Simulation summary

DFT-PBEsol predicts that Hf1 N7 Ta2 W4 in C2/m (remark: doubtful: it includes the strain energy of another functional's geometry) has a ΔH_f of -0.67 eV/atom.